{"compound": "RuAl/Hf0.5Zr0.5O2/RuAl capacitor (polar Pca2_1 (001) film, (110) electrodes, short-circuited)", "system": "8 cation planes thick, ordered alloy, CsCl-type RuAl strained to fit the film, abrupt single-domain model, polarization counted from cubic fluorite, with 1/2 O added for each outermost cation at its top interface, polarized away from the top interface", "method": "RPBE on r²SCAN+rVV10 geometries", "remark": "the same calculation in HSE06 missed its lab check", "electron injection barrier at the electrode from which the polarization points away [eV]": 1.46, "Schottky barrier for electrons Φ_Bn (P toward the contact) [eV]": 1.52, "p-type SBH (polarization away from the interface) [eV]": 2.70, "Schottky barrier for holes Φ_Bp (P toward the contact) [eV]": 2.64}